Formula  Case  Functional  Remark  s-electron gain inside the atomic sphere vs. the same atom with no defect
a-In–Ga–Zn–O with cation ratio In:Ga:Zn = 1:2:1  Ga atom (with a share of the trapped electrons; neighbours O at 1.88, 1.90 and 1.94 Å; nearest metal Ga at 2.52 Å; 1.66 Å from the defect) at an O vacancy (charge 0; the missing O was bonded to 3 Ga; nearest metals Ga at 1.5 Å, Ga at 1.7 Å, Ga at 2.6 Å, Ga at 3.4 Å and Zn at 3.4 Å)  r2SCAN  a learned potential made the glass  0.08
underdense amorphous InGaZnO4 of density 4.75 g/cm³  Zn atom (with a share of the trapped electrons; neighbours O at 1.96, 1.98 and 2.12 Å; nearest metal In at 2.58 Å; 1.74 Å from the defect) at an O vacancy (charge 0; the missing O was bonded to 1 In, 1 Ga and 1 Zn; nearest metals In at 1.5 Å, Zn at 1.7 Å, Ga at 2.7 Å, Zn at 2.9 Å and Zn at 3.5 Å)  r2SCAN  a learned potential made the glass; includes a lasting rearrangement of the glass  0.06
amorphous In-Ga-Zn oxide (In:Ga:Zn = 2:2:1)  In atom (with a share of the trapped electrons; neighbours O at 2.15, 2.19, 2.20 and 2.20 Å; nearest metal Ga at 2.57 Å; 2.91 Å from the defect) at interstitial H (charge -1; as a hydroxyl; nearest metals Ga at 2.3 Å, In at 2.7 Å, Ga at 2.9 Å, In at 2.9 Å and Ga at 2.9 Å)  r2SCAN  a learned potential made the glass; metals trap two of the electrons, and in HSE06 such forms are almost never as stable as charge +1  0.13
a-In–Ga–Zn–O with cation ratio In:Ga:Zn = 1:1:4  Ga atom (with a share of the trapped electrons; neighbours O at 1.89, 1.97 and 2.01 Å; nearest metal Zn at 2.45 Å; 1.55 Å from the defect) at an O vacancy (charge 0; the missing O was bonded to 1 Ga and 3 Zn; nearest metals Zn at 1.5 Å, Ga at 1.6 Å, Zn at 2.2 Å, Zn at 2.6 Å and Zn at 2.8 Å)  r2SCAN  a learned potential made the glass; includes a lasting rearrangement of the glass  0.14
In2O3 in the amorphous phase  In atom (with a share of the trapped electrons; neighbours O at 2.12, 2.15, 2.28, 2.28 and 2.44 Å; nearest metal In at 3.09 Å; 2.09 Å from the defect) at an O vacancy (charge 0; the missing O was bonded to 3 In; nearest metals In at 1.7 Å, In at 2.1 Å, In at 2.3 Å, In at 3.3 Å and In at 4.0 Å)  r2SCAN  a learned potential made the glass; the structure isn't a minimum in HSE06; it may ionize in a larger cell  0.05
a-In–Ga–Zn–O with cation ratio In:Ga:Zn = 4:2:3  In atom (with a share of the trapped electrons; neighbours O at 2.20, 2.21, 2.33, 2.37 and 2.39 Å; nearest metal In at 3.18 Å; 2.86 Å from the defect) at interstitial H (charge -1; as a hydroxyl; nearest metals Zn at 2.5 Å, In at 2.7 Å, In at 2.7 Å, In at 2.9 Å and Ga at 3.1 Å)  r2SCAN  a learned potential made the glass; it may ionize in a larger cell; metals trap two of the electrons, and in HSE06 such forms are almost never as stable as charge +1  0.08
a-In–Ga–Zn–O with cation ratio In:Ga:Zn = 2:1:2  Zn atom (with a share of the trapped electrons; neighbours O at 1.94, 1.99 and 2.17 Å; nearest metal In at 2.54 Å; 3.84 Å from the defect) at interstitial H (charge -1; as a hydroxyl; nearest metals Zn at 2.4 Å, In at 2.5 Å, Zn at 2.7 Å, Zn at 2.7 Å and In at 2.9 Å)  r2SCAN  a learned potential made the glass; metals trap two of the electrons, and in HSE06 such forms are almost never as stable as charge +1; includes a lasting rearrangement of the glass  0.07
a-In–Ga–Zn–O with cation ratio In:Ga:Zn = 2:1:3  Ga atom (with a share of the trapped electrons; neighbours O at 1.83, 1.89 and 1.95 Å; nearest metal In at 2.63 Å; 2.14 Å from the defect) at an O vacancy holding one H (charge -1; as H on metal; the missing O was bonded to 2 In, 1 Ga and 1 Zn; nearest metals In at 2.1 Å, Zn at 2.1 Å, Ga at 2.1 Å, In at 2.2 Å and Zn at 3.3 Å)  r2SCAN  a learned potential made the glass; metals trap two of the electrons, and in HSE06 such forms are almost never as stable as charge +1; includes a lasting rearrangement of the glass  0.11
amorphous indium zinc oxide with an atomic In:Zn ratio of 1:3  In atom (with a share of the trapped electrons; neighbours O at 2.16, 2.19, 2.22 and 2.28 Å; nearest metal Zn at 2.77 Å; 1.89 Å from the defect) at an O vacancy (charge 0; the missing O was bonded to 2 In and 2 Zn; nearest metals Zn at 1.5 Å, In at 1.9 Å, In at 2.4 Å, Zn at 2.6 Å and Zn at 3.0 Å)  r2SCAN  a learned potential made the glass; it may ionize in a larger cell; includes a lasting rearrangement of the glass  0.12
a-In–Ga–Zn–O with cation ratio In:Ga:Zn = 1:3:2  Ga atom (with a share of the trapped electrons; neighbours O at 1.83, 1.86 and 1.92 Å; nearest metal Ga at 2.40 Å; 1.61 Å from the defect) at an O vacancy holding one H (charge -1; as H on metal; the missing O was bonded to 3 Ga; nearest metals Ga at 1.6 Å, Ga at 1.8 Å, Ga at 2.1 Å, Ga at 3.4 Å and Ga at 3.6 Å)  r2SCAN  a learned potential made the glass; metals trap two of the electrons, and in HSE06 such forms are almost never as stable as charge +1  0.09
amorphous Ga2O3  Ga atom (with a share of the trapped electrons; neighbours O at 1.89, 1.94 and 1.95 Å; nearest metal Ga at 2.49 Å; 1.63 Å from the defect) at an O vacancy holding one H (charge -1; as H on metal; the missing O was bonded to 3 Ga; nearest metals Ga at 1.6 Å, Ga at 1.6 Å, Ga at 2.1 Å, Ga at 3.3 Å and Ga at 3.4 Å)  r2SCAN  a learned potential made the glass; metals trap two of the electrons, and in HSE06 such forms are almost never as stable as charge +1  0.11
amorphous indium gallium oxide with an atomic In:Ga ratio of 1:1  In atom (with a share of the trapped electrons; neighbours O at 2.10, 2.17, 2.40 and 2.64 Å; nearest metal In at 3.02 Å; 4.35 Å from the defect) at interstitial H (charge -1; as a hydroxyl; nearest metals Ga at 2.4 Å, Ga at 2.4 Å, Ga at 2.6 Å, In at 2.9 Å and In at 3.1 Å)  r2SCAN  a learned potential made the glass; it may ionize in a larger cell; metals trap two of the electrons, and in HSE06 such forms are almost never as stable as charge +1; includes a lasting rearrangement of the glass  0.20
amorphous In-Ga-Zn oxide (In:Ga:Zn = 1:4:1)  In atom (with a share of the trapped electrons; neighbours O at 2.09, 2.14, 2.24, 2.31 and 2.59 Å; nearest metal In at 2.82 Å; 3.92 Å from the defect) at interstitial H (charge -1; as a hydroxyl; nearest metals Ga at 2.4 Å, Ga at 2.5 Å, In at 2.6 Å, Ga at 2.7 Å and In at 2.9 Å)  r2SCAN  a learned potential made the glass; metals trap two of the electrons, and in HSE06 such forms are almost never as stable as charge +1; includes a lasting rearrangement of the glass  0.07
amorphous indium gallium oxide with an atomic In:Ga ratio of 1:5  Ga atom (with a share of the trapped electrons; neighbours O at 1.91, 1.92 and 1.96 Å; nearest metal Ga at 2.57 Å; 1.44 Å from the defect) at an O vacancy (charge 0; the missing O was bonded to 3 Ga; nearest metals Ga at 1.4 Å, Ga at 1.5 Å, Ga at 2.3 Å, Ga at 2.7 Å and Ga at 3.4 Å)  r2SCAN  a learned potential made the glass; includes a lasting rearrangement of the glass  0.12
amorphous In-Ga oxide (In:Ga = 3:1)  Ga atom (with a share of the trapped electrons; neighbours O at 1.86, 1.88 and 1.94 Å; nearest metal In at 2.66 Å; 1.47 Å from the defect) at an O vacancy (charge 0; the missing O was bonded to 3 In and 1 Ga; nearest metals Ga at 1.5 Å, In at 1.8 Å, In at 2.4 Å, In at 3.3 Å and Ga at 3.3 Å)  r2SCAN  a learned potential made the glass  0.08
a-In–Ga–Zn–O with cation ratio In:Ga:Zn = 5:1:3  In atom (with a share of the trapped electrons; neighbours O at 2.12, 2.21, 2.22, 2.23 and 2.23 Å; nearest metal Zn at 2.91 Å; 2.06 Å from the defect) at an O vacancy (charge 0; the missing O was bonded to 2 In and 1 Zn; nearest metals In at 1.4 Å, In at 2.1 Å, Zn at 2.2 Å, In at 3.2 Å and Zn at 3.3 Å)  r2SCAN  a learned potential made the glass  0.05